Computed values

Crystal; Space group; Case; Method; Remark; Result
β-Si3N4(0001) with 6.0 NH2 and 6.0 NH per nm²; -; "band of the Si-N stretch of NH2 bonded to Hf and Si (the higher in wavenumber of 2 such; 3 modes per cell) at the reacting site after the step N-H* + HfBr4 → N-HfBr3* + HBr, 1.5 nm² cell"; PBEsol; "not checked against measurements; the product may have lower forms; rough, from few k-points"; integrated IR absorption intensity per cell, summed over both in-plane polarisations 540 km/mol
anatase TiO2; -; Ti vacancy, total magnetic moment 2 μB for q = 0 and 1 μB for q = -1, metastable configuration at q = 0; DD-r2SCAN; "one charge is never the lowest (negative U); such values missed their lab check"; vertical luminescence energy for conduction-band electron capture, initial defect charge 0 0.56 eV
HCOO adsorbed on Ru(10-15) precovered with 1.2 chd per nm²; -; 1.69 nm² cell, chd: 1,3-cyclohexadiene; optB88-vdW//rev-vdW-DF2; "the same calculation in rev-vdW-DF2 missed its lab check on clean surfaces; the clean surface's cell may differ in width"; shift in adsorption energy vs. the clean surface (positive if weaker) 0.13 eV
rutile-structured TiO2 with Sb-for-Ti substitutions and Ti vacancies (4 and 1, respectively, per 16 f.u.); -; most stable configuration found, fully relaxed, C2/m symmetry, ideal rutile axes, a ≤ b; PBEsol; "not checked against measurements; the rutile cell can't hold a distortion that may lower it"; "cell length a 4.638 Å; lattice constant b 4.642 Å; c lattice parameter 2.986 Å; volume per formula unit 32.14 Å³; maximum deviation of the cell angles from 90° 0.7 degrees"
amorphous gallium-zinc oxide (5:1 Ga:Zn); -; "O atom (bonded to 2 Ga and 1 Zn; 3.11 Å from the defect) at interstitial H (charge +1; as a hydroxyl; nearest metals Ga at 2.4 Å, Zn at 2.6 Å, Ga at 2.6 Å, Zn at 3.1 Å and Ga at 3.1 Å)"; r²SCAN; "not checked against measurements; a learned potential made the glass; includes a lasting rearrangement of the glass; without the cell's charged background, about 0.2 eV higher per unit of positive charge; with the core hole its sign may differ"; "O 1s binding energy shift in the initial-state approximation, relative to the O mean in the pristine film -0.18 eV; O 1s binding energy shift without final-state effects, relative to the same atom in the absence of the defect -0.15 eV"
low-cristobalite SiO2(101) carrying 4.9 single (Q³) SiOH groups per 100 Å²; -; "reaction O-Y(MeCp)2* + H2O → O-Y(MeCp)(OH)* + MeCpH (co-reactant's ligand exchange; following O-H* + Y(MeCp)3 → O-Y(MeCp)2* + MeCpH; the grafted Y is bonded to one O and one OH of the surface), simulation cell of area 1.63 nm²"; r2SCAN+rVV10; -; calculated thin-slab band gap with surface states for the product surface after any gaseous product has desorbed 4.16 eV
hafnium zirconium oxide HfZrO4; No. 7; complex formed by a W atom occupying a Hf lattice site and a H interstitial defect, polar orthorhombic phase, Hf and Zr in alternate (001) planes, charge -2, spin 1/2, about C1 symmetry, nucleus: W with 1 H at 1.71 Å, 6 O at 2.06 to 2.29 Å and 1 Zr at 2.91 Å, part of the defect and with the most spin; r2SCAN on HSE06 geometries; "transition-metal guests' couplings missed their lab check; the orbital term is left out, and may be large; the isotropic part lacks core polarization; in a test radical the isotropic part was over 25% off the all-electron value"; dipolar hyperfine constant T(¹⁸³W) (A∥ = A_iso + 2T) 18.7 MHz
wurtzite AlN; No. 186; complex formed by a Si atom occupying an Al lattice site and an Al vacancy, charge +1, spin 3/2, about C1 symmetry, nucleus: N with 3 Al at 1.87 to 1.89 Å, 3.52 Å from the atom with the most spin, mean of 2 alike; HSE06; the ground state is unsure; net p-electron spin within the atom's projector augmented-wave sphere 0.515 electrons
hydroxylated monoclinic HfO2(-111) surface bearing 2.3 terminal OH and 2.3 bridging OH per nm²; -; reaction O-H* + GeCl4 → O-GeCl3* + HCl (first ligand exchange), simulation cell of area 1.31 nm²; r2SCAN+rVV10; other bonds change too; d(Ge–O) of the new bond in the product 1.72 Å
N vacancy near the interface of SiO2 on Si3N4 (model 2); -; d = 4.9 Å from interface 2 into a-Si3N4, local coordination 3 × Si; HSE06; one site in one model; "total spin magnetization in charge state -2 1 Bohr magnetons; shortest distance between Si atoms on opposite sides of the vacancy, charge state -2 2.38 Å; Hirshfeld spin population of the most spin-polarized atom, Si, charge state -2 0.32 Bohr magnetons"
4H-SiC; -; complex formed by an O atom occupying a C lattice site and a Si-on-C antisite, 4H polytype, charge +1, spin 1/2, on the hexagonal site of C and the quasi-cubic site of C, about Cs symmetry, nucleus: Si with 4 C at 1.86 to 1.90 Å, 3.1 Å from the atom with the most spin, mean of 2 alike; HSE06; this charge is never the stable one; "net unpaired spin inside the atomic Voronoi polyhedron 0.008 electrons; N_s↑ − N_s↓ in the atom's PAW sphere 0.002 electrons; net p-electron spin within the atom's projector augmented-wave sphere 0.002 electrons"
GaN:Zn,Hf (8.33 and 8.33 cat%, respectively), layered hexagonal structure with the layers fixed flat; -; in-plane cell vectors of the wurtzite phase's (0001) plane scaled by 0% biaxial strain, one special quasi-random Ga40Zn4Hf4N48 cell; HSE06 on r2SCAN+rVV10 geometries; this method missed its lab check; calculated band-gap energy (counting any defect levels) 2.74 eV